Simulation summary

r²SCAN run on AuBe2 (space group P6_3/mmc, no. 194), (20-21) surface finished: surface energy per unit area = 1.47 J/m2
HSE run on O5SiV2 (space group Fddd, no. 70), temperature: 600 (remark: without scattering by spins) finished: lattice thermal conductivity (LTC) along the highest-LTC direction, HSE06-BTE, 600 K = 9.67 W/(m·K), average lattice thermal conductivity without isotope scattering at 600 K from the Boltzmann transport equation using HSE06 = 7.66 W/(m·K), a-axis lattice thermal conductivity at 600 K (BTE, HSE06) = 9.67 W/(m·K), lattice thermal conductivity along the b axis at 600 K from the Boltzmann transport equation with HSE06 = 9.09 W/(m·K), κ_L,c (600 K, BTE, HSE06) = 4.19 W/(m·K)
r²SCAN run on Fe4GaGeTe3 (space group P-3m1, no. 164) (remark: the magnetic order is undecided) finished: largest atomic magnetic moment = 3.03 Bohr magnetons, magnetization = 0.00 T, Fermi-level spin polarization magnitude = 0.00 %, energetic preference for ferromagnetism over the lowest-lying alternative ordering = 0.0 meV per magnetic atom
G0W0 from r2SCAN run on HfB4 (hafnium tetraboride) (space group P4/mbm, no. 127), start: r²SCAN finished: G0W0 electron lifetime at 2 eV = 8.9 fs, single-shot GW inelastic MFP of excited electrons at 2 eV = 3.3 nm, inelastic lifetime τ of 2 eV holes in the G0W0 approximation = 10.8 fs, hole λ_inel (2 eV, G₀W₀) = 7.4 nm, single-shot GW inelastic MFP of excited electrons at 5 eV = 0.7 nm
HSE run on AlSi4C4N (space group Cmc21) finished: cell volume per atom = 10.3 Å3/atom
r²SCAN run on AlGa2 (space group P-3m1, no. 164) finished: magnetization M = 0.00 μ_B/atom
r2SCAN+U run on Al2MgMnO6 (space group R3, no. 146), temperature: 300 (remark: without scattering by spins) finished: r2SCAN+U Boltzmann-transport lattice thermal conductivity κ_l along the highest-κ direction at 300 K = 26.72 W/(m·K), orientation-averaged κ_ph at 300 K with all elements monoisotopic (Boltzmann transport, r2SCAN with a Hubbard U correction) = 23.84 W/(m·K), κ_ph,a (300 K, r2SCAN+U BTE) = 22.12 W/(m·K), r2SCAN+U phonon thermal conductivity in the b direction at 300 K from the Boltzmann transport equation = 22.12 W/(m·K), κ_L along c at 300 K (r2SCAN+U, phonon BTE) = 26.72 W/(m·K)
HSE run on KMo2O4 (space group P-1) finished: calculated electronic band gap = 1.34 eV
r2SCAN+rVV10, for the best-conducting or the mean polarisation run on Ba16NiSi29Zn2 (space group Pmm2, no. 25), wavelength: 633, thickness: 10 (remark: above a zero of ε1 at 2.14 eV that is too damped to count) finished: lowest plasmon resonance energy (max-conductivity or avg. polarization) = 11.80 eV
r2SCAN's bands fitted to HSE06's (with spin-orbit coupling) run on ordered GeSe0.5S0.5 (space group Pmc2_1, no. 26) finished: HSE06 band gap of the underlying bands, including spin–orbit coupling = 1.36 eV
r²SCAN run on Hf3Ge (space group P42/n), (201) surface finished: surface energy per unit area = 2.10 J/m2
r2SCAN+rVV10 run on Hf3NdS6 (space group I4_1/amd, no. 141) finished: plasma energy (minimum over polarisation directions) = 2.41 eV, plasma frequency anisotropy ω_p,mid/ω_p,max along the principal axes = 1, α_sol (flat surface) = 55 %, daylight transmittance at a film thickness of 10 nm = 83 %, −Re(ε)/Im(ε) at a wavelength of 633 nm = 0.00, reflectance (633 nm) = 8 %